First-principles data

[HSE06 on r2SCAN geometries] non-crystalline In-Ga oxide of metal composition In:Ga = 1:5, O atom (bonded to 3 Ga; 3.18 Å from the defect) at interstitial H (charge -1; as H on metal; nearest metals Ga at 1.5 Å, In at 2.5 Å, Ga at 2.8 Å, Ga at 2.9 Å and Ga at 3.2 Å) (remark: such values missed their lab check; a learned potential made the glass; usually not the lowest form at this charge): ¹⁷O quadrupolar coupling constant C_Q = 5.50 MHz
[DFT (r2SCAN)] non-crystalline In-Ga oxide of metal composition In:Ga = 2:1, O atom (bonded to 3 In; 3.85 Å from the defect) at interstitial H (charge -1; as a hydroxyl; nearest metals Ga at 2.4 Å, In at 2.6 Å, Ga at 2.8 Å, In at 3.0 Å and In at 3.1 Å) (remark: such values missed their lab check; a learned potential made the glass; metals trap two of the electrons, and in HSE06 such forms are almost never as stable as charge +1): ¹⁷O quadrupolar coupling constant C_Q = 5.49 MHz, EFG tensor asymmetry = 0.23
[LAK on r2SCAN geometries] amorphous In-Ga-Zn-O (In:Ga:Zn = 5:1:3), O atom (bonded to 2 In and 1 Ga at 1.81 to 2.20 Å), non-defective cell, melt-quench realization 5 (remark: such values missed their lab check; a learned potential made the glass): ¹⁷O quadrupolar coupling constant C_Q = 5.01 MHz
[DFT (r2SCAN)] non-crystalline In-Zn oxide of metal composition In:Zn = 1:2, O atom (bonded to 3 In and 1 Zn; 3.16 Å from the defect) at an O vacancy holding two H (charge 0; as two H on metals; the missing O was bonded to 2 In and 2 Zn; nearest metals In at 2.1 Å, Zn at 2.2 Å, Zn at 2.4 Å, In at 2.8 Å and Zn at 3.0 Å) (remark: such values missed their lab check; a learned potential made the glass; includes a lasting rearrangement of the glass; the sign means little, as η is near 1): ¹⁷O quadrupolar coupling constant C_Q = 2.18 MHz, EFG tensor asymmetry = 0.91
[DFT (r2SCAN)] amorphous In-Ga-Zn-O (In:Ga:Zn = 1:1:4), O atom (bonded to 1 In, 1 Ga and 2 Zn; 2.72 Å from the defect) at an O vacancy holding one H (charge -1; as H on metal; the missing O was bonded to 1 Ga and 2 Zn; nearest metals Ga at 1.6 Å, Zn at 1.7 Å, Zn at 2.3 Å, Zn at 3.1 Å and Zn at 3.2 Å) (remark: such values missed their lab check; a learned potential made the glass; metals trap two of the electrons, and in HSE06 such forms are almost never as stable as charge +1): ¹⁷O quadrupolar coupling constant C_Q = 2.24 MHz, EFG tensor asymmetry = 0.55
[HSE06 on r2SCAN geometries] amorphous In-Ga-Zn-O (In:Ga:Zn = 1:3:6), O atom (bonded to 1 Ga and 2 Zn; 2.55 Å from the defect) at an O vacancy holding two H (charge +2; as one H on metal and a hydroxyl; the missing O was bonded to 2 Ga and 1 Zn; nearest metals Ga at 1.8 Å, Ga at 1.9 Å, Zn at 2.6 Å, Zn at 3.2 Å and Ga at 3.4 Å) (remark: such values missed their lab check; a learned potential made the glass): ¹⁷O quadrupolar coupling constant C_Q = 4.39 MHz
[LAK on r2SCAN geometries] amorphous In-Ga-Zn-O (In:Ga:Zn = 3:1:1), O atom (neighbours In at 2.15 Å (which has 5 O), In at 2.17 Å (5 O), In at 2.27 Å (6 O), In at 2.38 Å (6 O); 2.65 Å from the defect) at an O vacancy (charge +2; the missing O was bonded to 4 In; nearest metals In at 2.2 Å, In at 2.4 Å, In at 2.5 Å, In at 2.8 Å and Zn at 3.3 Å) (remark: such values missed their lab check; a learned potential made the glass; includes a lasting rearrangement of the glass; the sign means little, as η is near 1): ¹⁷O quadrupolar coupling constant C_Q = 2.57 MHz, EFG tensor asymmetry = 1
[LAK on r2SCAN geometries] amorphous In-Ga-Zn-O (In:Ga:Zn = 2:1:2), O atom (bonded to 2 In and 1 Ga; 2.63 Å from the defect) at interstitial H (charge +1; as a hydroxyl; nearest metals Zn at 2.5 Å, Ga at 2.5 Å, Zn at 2.5 Å, In at 2.7 Å and In at 2.7 Å) (remark: such values missed their lab check; a learned potential made the glass; includes a lasting rearrangement of the glass): ¹⁷O quadrupolar coupling constant C_Q = 3.60 MHz
[HSE06 on r2SCAN geometries] amorphous In-Zn oxide (In:Zn = 2:1), O atom (bonded to 4 In; 2.48 Å from the defect) at interstitial H (charge -1; as H on metal; nearest metals In at 1.7 Å, Zn at 1.8 Å, In at 2.1 Å, In at 3.3 Å and In at 3.4 Å) (remark: such values missed their lab check; a learned potential made the glass; usually not the lowest form at this charge): ¹⁷O quadrupolar coupling constant C_Q = -1.79 MHz
[DFT (r2SCAN)] non-crystalline In-Zn oxide of metal composition In:Zn = 5:1, O atom (bonded to 2 In and 1 Zn; 2.70 Å from the defect) at two interstitial H from a split H2 (charge 0; as one H on metal and a hydroxyl; the metals nearest to either H are In at 1.8 Å, Zn at 2.3 Å, Zn at 2.4 Å, In at 2.8 Å and In at 2.8 Å) (remark: such values missed their lab check; a learned potential made the glass): ¹⁷O quadrupolar coupling constant C_Q = 5.51 MHz, EFG tensor asymmetry = 0.53
[DFT (r2SCAN)] non-crystalline Ga-Zn oxide of metal composition Ga:Zn = 5:1, O atom (bonded to 3 Ga; 2.72 Å from the defect) at an O vacancy holding one H (charge +1; as H on metal; the missing O was bonded to 2 Ga and 1 Zn; nearest metals Ga at 1.6 Å, Zn at 2.3 Å, Ga at 2.8 Å, Ga at 2.8 Å and Ga at 3.2 Å) (remark: such values missed their lab check; a learned potential made the glass): ¹⁷O quadrupolar coupling constant C_Q = 6.31 MHz, EFG tensor asymmetry = 0.41
[LAK on r2SCAN geometries] non-crystalline In-Ga oxide of metal composition In:Ga = 3:1, O atom (bonded to 4 In at 2.09 to 2.41 Å), non-defective cell, melt-quench realization 8 (remark: such values missed their lab check; a learned potential made the glass; the sign means little, as η is near 1): ¹⁷O quadrupolar coupling constant C_Q = 2.86 MHz
[HSE06 on r2SCAN geometries] amorphous In-Ga-Zn oxide (In:Ga:Zn = 2:1:3), O atom (bonded to 1 In, 1 Ga and 1 Zn; 2.20 Å from the defect) at interstitial H (charge -1; as H on metal; nearest metals Zn at 1.6 Å, Zn at 1.7 Å, Ga at 2.5 Å, Zn at 2.5 Å and Ga at 3.0 Å) (remark: such values missed their lab check; a learned potential made the glass; usually not the lowest form at this charge): ¹⁷O quadrupolar coupling constant C_Q = 6.25 MHz
[HSE06 on r2SCAN geometries] reduced-density amorphous InGaZnO₄ (ρ = 5.53 g cm⁻³), O atom (bonded to 2 Ga and 1 Zn; 3.62 Å from the defect) at interstitial H (charge +1; as a hydroxyl; nearest metals Ga at 2.3 Å, Zn at 2.4 Å, Zn at 2.5 Å, Zn at 2.5 Å and Ga at 2.9 Å) (remark: such values missed their lab check; a learned potential made the glass): ¹⁷O quadrupolar coupling constant C_Q = 5.36 MHz
[DFT (r2SCAN)] amorphous In-Ga-Zn-O (In:Ga:Zn = 2:3:1), O atom (bonded to 1 In and 2 Ga; to 1 In, 2 Ga and 1 Zn without the defect; 2.62 Å from the defect) at an O vacancy with one H 6.0 Å away (charge -1; as H on metal; the missing O was bonded to 1 In and 2 Ga; the metals nearest to the vacant site are In at 2.0 Å, Zn at 2.3 Å, Ga at 2.5 Å, Ga at 3.0 Å and In at 3.1 Å) (remark: such values missed their lab check; a learned potential made the glass; it may ionize in a larger cell; metals trap two of the electrons, and in HSE06 such forms are almost never as stable as charge +1): ¹⁷O quadrupolar coupling constant C_Q = 4.04 MHz, EFG tensor asymmetry = 0.17
[LAK on r2SCAN geometries] non-crystalline In-Zn oxide of metal composition In:Zn = 1:5, O atom (bonded to 1 In and 3 Zn at 1.94 to 2.13 Å), non-defective cell, melt-quench realization 4 (remark: such values missed their lab check; a learned potential made the glass): ¹⁷O quadrupolar coupling constant C_Q = 1.72 MHz